First-principles data

Q: What does LAK give for Y2MgCu2 (P4/mbm) (r2SCAN structure)?
A: The ballistic-limit conductance per cross-sectional area, current crossing the (001) plane is 0.638 ×10¹⁵ S/m², the ballistic-limit conductance per cross-sectional area, current crossing the (100) plane is 0.599 ×10¹⁵ S/m², the ballistic-limit conductance per cross-sectional area, current crossing the (110) plane is 0.591 ×10¹⁵ S/m², the ballistic-limit conductance per cross-sectional area, current crossing the (101) plane is 0.685 ×10¹⁵ S/m² and the ballistic-limit conductance per cross-sectional area, current crossing the (111) plane is 0.688 ×10¹⁵ S/m².

Q: What does TASK give for SnTi2C MAX phase (remark: not checked against measurements)?
A: The ballistic-limit conductance per cross-sectional area, current crossing the (0001) plane is 0.320 ×10¹⁵ S/m², the ballistic-limit conductance per cross-sectional area, current crossing the (10-10) plane is 0.636 ×10¹⁵ S/m², the ballistic-limit conductance per cross-sectional area, current crossing the (11-20) plane is 0.637 ×10¹⁵ S/m², the ballistic-limit conductance per cross-sectional area, current crossing the (10-11) plane is 0.638 ×10¹⁵ S/m² and the ballistic conductance per area, mean over all planes is 0.569 ×10¹⁵ S/m².

Task: estimate the DFT (r2SCAN) result for Laves phase Bi2Cs (No. 227) (r2SCAN structure) (remark: without dispersion, so weakly bound layers or chains may lie too far apart).
Answer: ballistic-limit conductance per cross-sectional area, current crossing the (001) plane 0.481 ×10¹⁵ S/m², ballistic-limit conductance per cross-sectional area, current crossing the (110) plane 0.490 ×10¹⁵ S/m² and ballistic-limit conductance per cross-sectional area, current crossing the (111) plane 0.437 ×10¹⁵ S/m²

Q: What does r2SCAN + spin-orbit coupling give for Ni2LuSi2 (No. 139) (remark: not checked against measurements)?
A: The ballistic-limit conductance per cross-sectional area, current crossing the (001) plane is 0.876 ×10¹⁵ S/m², the ballistic-limit conductance per cross-sectional area, current crossing the (100) plane is 0.698 ×10¹⁵ S/m², the ballistic-limit conductance per cross-sectional area, current crossing the (110) plane is 0.666 ×10¹⁵ S/m², the ballistic-limit conductance per cross-sectional area, current crossing the (101) plane is 0.742 ×10¹⁵ S/m², the ballistic-limit conductance per cross-sectional area, current crossing the (111) plane is 0.695 ×10¹⁵ S/m² and the ballistic conductance per area, mean over all planes is 0.770 ×10¹⁵ S/m².

Q: What does r2SCAN + spin-orbit coupling give for YNiB4 (I4/mmm) (r2SCAN structure)?
A: The ballistic-limit conductance per cross-sectional area, current crossing the (001) plane is 0.326 ×10¹⁵ S/m², the ballistic-limit conductance per cross-sectional area, current crossing the (100) plane is 0.322 ×10¹⁵ S/m², the ballistic-limit conductance per cross-sectional area, current crossing the (110) plane is 0.315 ×10¹⁵ S/m², the ballistic-limit conductance per cross-sectional area, current crossing the (101) plane is 0.338 ×10¹⁵ S/m² and the ballistic-limit conductance per cross-sectional area, current crossing the (111) plane is 0.330 ×10¹⁵ S/m².

Q: What does hybrid DFT (HSE06) give for BaPtP (P213) (r2SCAN structure)?
A: The ballistic-limit conductance per cross-sectional area, current crossing the (001) plane is 0.121 ×10¹⁵ S/m², the ballistic-limit conductance per cross-sectional area, current crossing the (110) plane is 0.123 ×10¹⁵ S/m² and the ballistic-limit conductance per cross-sectional area, current crossing the (111) plane is 0.124 ×10¹⁵ S/m².

Q: What does hybrid DFT (HSE06) give for beta-Sr2GeN2 (r2SCAN structure, axes a < b < c) (remark: its Fermi surface is small, so slight doping could change this greatly; this method found a gap on its coarse mesh, which may be false)?
A: The ballistic-limit conductance per cross-sectional area, current crossing the (001) plane is 0.00882 ×10¹⁵ S/m², the ballistic-limit conductance per cross-sectional area, current crossing the (100) plane is 0.0175 ×10¹⁵ S/m², the ballistic-limit conductance per cross-sectional area, current crossing the (010) plane is 0.00473 ×10¹⁵ S/m², the ballistic-limit conductance per cross-sectional area, current crossing the (110) plane is 0.0159 ×10¹⁵ S/m², the ballistic-limit conductance per cross-sectional area, current crossing the (101) plane is 0.0165 ×10¹⁵ S/m² and the ballistic-limit conductance per cross-sectional area, current crossing the (011) plane is 0.00710 ×10¹⁵ S/m².

Q: What does DFT (PBEsol) give for Bi2Hf (No. 58) (r2SCAN structure, axes c < a < b) (remark: without dispersion, so weakly bound layers or chains may lie too far apart)?
A: The ballistic-limit conductance per cross-sectional area, current crossing the (001) plane is 0.125 ×10¹⁵ S/m², the ballistic-limit conductance per cross-sectional area, current crossing the (100) plane is 0.0838 ×10¹⁵ S/m², the ballistic-limit conductance per cross-sectional area, current crossing the (010) plane is 0.134 ×10¹⁵ S/m², the ballistic-limit conductance per cross-sectional area, current crossing the (110) plane is 0.0996 ×10¹⁵ S/m², the ballistic-limit conductance per cross-sectional area, current crossing the (101) plane is 0.120 ×10¹⁵ S/m² and the ballistic-limit conductance per cross-sectional area, current crossing the (011) plane is 0.127 ×10¹⁵ S/m².

Q: What does RPBE give for C49 TiSi2 (Cmcm) (remark: not checked against measurements)?
A: The ballistic-limit conductance per cross-sectional area, current crossing the (001) plane is 0.357 ×10¹⁵ S/m², the ballistic-limit conductance per cross-sectional area, current crossing the (100) plane is 0.346 ×10¹⁵ S/m², the ballistic-limit conductance per cross-sectional area, current crossing the (010) plane is 0.215 ×10¹⁵ S/m², the ballistic-limit conductance per cross-sectional area, current crossing the (110) plane is 0.341 ×10¹⁵ S/m², the ballistic-limit conductance per cross-sectional area, current crossing the (101) plane is 0.362 ×10¹⁵ S/m² and the ballistic-limit conductance per cross-sectional area, current crossing the (011) plane is 0.352 ×10¹⁵ S/m².

Q: What does LAK give for LuZn2 (Imma) (r2SCAN structure, axes a < b < c)?
A: The ballistic-limit conductance per cross-sectional area, current crossing the (001) plane is 0.438 ×10¹⁵ S/m², the ballistic-limit conductance per cross-sectional area, current crossing the (100) plane is 0.577 ×10¹⁵ S/m², the ballistic-limit conductance per cross-sectional area, current crossing the (010) plane is 0.525 ×10¹⁵ S/m², the ballistic-limit conductance per cross-sectional area, current crossing the (110) plane is 0.577 ×10¹⁵ S/m², the ballistic-limit conductance per cross-sectional area, current crossing the (101) plane is 0.560 ×10¹⁵ S/m² and the ballistic-limit conductance per cross-sectional area, current crossing the (011) plane is 0.508 ×10¹⁵ S/m².

Q: What does r2SCAN + spin-orbit coupling give for tetragonal Ni2BaAs2 (r2SCAN structure)?
A: The ballistic-limit conductance per cross-sectional area, current crossing the (001) plane is 0.306 ×10¹⁵ S/m², the ballistic-limit conductance per cross-sectional area, current crossing the (100) plane is 0.747 ×10¹⁵ S/m², the ballistic-limit conductance per cross-sectional area, current crossing the (110) plane is 0.745 ×10¹⁵ S/m², the ballistic-limit conductance per cross-sectional area, current crossing the (101) plane is 0.724 ×10¹⁵ S/m² and the ballistic-limit conductance per cross-sectional area, current crossing the (111) plane is 0.731 ×10¹⁵ S/m².

Q: What does r2SCAN + spin-orbit coupling give for Cu2TlS2 (No. 139) (r2SCAN structure)?
A: The ballistic-limit conductance per cross-sectional area, current crossing the (001) plane is 0.184 ×10¹⁵ S/m², the ballistic-limit conductance per cross-sectional area, current crossing the (100) plane is 0.424 ×10¹⁵ S/m², the ballistic-limit conductance per cross-sectional area, current crossing the (110) plane is 0.409 ×10¹⁵ S/m², the ballistic-limit conductance per cross-sectional area, current crossing the (101) plane is 0.412 ×10¹⁵ S/m² and the ballistic-limit conductance per cross-sectional area, current crossing the (111) plane is 0.405 ×10¹⁵ S/m².